Computed values

Compound & Space group & Theory & Remark & Result \\
\hline
rubidium manganese tin chloride (RbMnSn$_{2}$Cl$_{8}$) & P$\bar{1}$ & r2SCAN+U+rVV10 & - & nearest neighbours (Mn–Cl) 2.29 Å; nearest neighbours (Sn–Cl) 2.56 Å; nearest neighbours (Rb–Cl) 3.30 Å \\
cesium barium thorium selenide (Cs$_{2}$BaThSe$_{4}$) & P2/m & HSE & - & calculated band gap 2.6 eV \\
SrMgB$_{2}$O$_{5}$ & P2$_{1}$/c & r²SCAN & - & bulk over shear modulus 2.30; longitudinal sound speed 6.34 km/s; transverse sound speed 3.32 km/s; mean sound speed 3.72 km/s; Debye temperature 494 K; minimum lattice thermal conductivity 1.4 W/(m K) \\
CuN$_{4}$O$_{10}$ & P2$_{1}$/m & r2SCAN+rVV10 & - & bulk modulus 26 GPa \\
La2MgNi4Ga3 & P-4m2 & r²SCAN & metallic, and in good metals electrons carry most of the heat & bulk over shear modulus 6.72; longitudinal sound speed 4.04 km/s; transverse sound speed 1.43 km/s; mean sound speed 1.62 km/s; Debye temperature 185 K; minimum lattice thermal conductivity 0.56 W/(m K) \\
gallium plutonium sulfide (GaPu$_{3}$S$_{6}$) & Cmc2$_{1}$ & r²SCAN & - & volume 24 Å³ per atom \\
intermetallic YMg$_{3}$Cu & I4mm & r²SCAN & - & colour CIELAB (L*) 81; colour CIELAB (a*) 2; colour CIELAB (b*) -4; colour CIELAB (C*) 5 \\
potassium samarium protactinium selenide (K$_{2}$Sm$_{2}$PaSe$_{6}$) & C2/m & r2SCAN+rVV10 & - & electron density of states mass 1.5 m_e; effective density of conduction states at 300 K 4.4e+19 per cm³; distance to the next conduction band of its spin 0.03 eV; distance to the conduction bottom of the other spin 0.09 eV; hole density of states mass 12 m_e; effective density of valence states at 300 K 1.1e+21 per cm³ \\